We ran DFT-r2SCAN on the Br4 Cl2 Mn1 Tl2(101) surface in I4/mmm, tetragonal (22.8 Å thick film) and found that its surface energy is 0.08 J/m2.
When Ge_{Si} (site 1 of 3) in Co2 Mo1 Si3 in R3m, rhombohedral (substitution level 1/12) is calculated with GW (G₀W₀@r2SCAN), the calculated widest gap near the Fermi level is 0.509 eV and the calculated gap between filled and empty levels is 0.509 eV.
We ran WC on the Ag1 Ba4 Ca1(110) surface in P4/mmm, tetragonal (8.7 Å thick film) and found that its density of states within about 0.2 eV of the Fermi level is 1.173 states/eV per atom.
We ran DFT-PBEsol on the Au1 La1 Sn1(110) surface in F-43m, cubic (7.3 Å thick film) and found that its work function is 3.70 eV.
We ran BEEF-vdW on BeZn2SeTe2 in P3m1 (remark: doubtful: it includes the strain energy of another functional's geometry) and found that its formation energy is -0.49 eV/atom.
We ran DFT-HSE06 on neutral v_{S} in C1 Hf1 S1 Zr1 in R3m, rhombohedral (supercell size: 28 atoms, reference: pure elements) (remark: doubtful: it includes the strain energy of another functional's geometry) and found that its formation energy is 4.56 eV.
We ran DFT-PBEsol on Sn_{Zn} in Cu6 Pd1 Zn1 in P-6m2, hexagonal (substitution level 1/6) and found that its substitution energy is 0.17 eV.
When In1 La1 Zn1 in C2/m, monoclinic is calculated with r2SCAN+D3(BJ), the volume is 24.9 Å³/atom.